| crystal | space group | theory | result |
|---|---|---|---|
| SrMg2Si2 | I4/mmm, No. 139 | r2SCAN meta-GGA | ρλ along the worst axis 44.6 ×10⁻¹⁶ Ω m² |
| Mn2FeGa | Fm-3m | r2SCAN meta-GGA | mean atomic volume 13.2 A^3/atom |
| C16H17NO2S | P21 | r2SCAN + SOC | SOC-induced valence-band spin splitting 0.00 meV; conduction-electron spin splitting 0.00 meV |
| Zr3Pd4Bi2Sb2 | I-42m, No. 121 | r2SCAN meta-GGA | theoretical Eg^dir 1.13 eV; theoretical band gap including spin-orbit coupling 0.67 eV |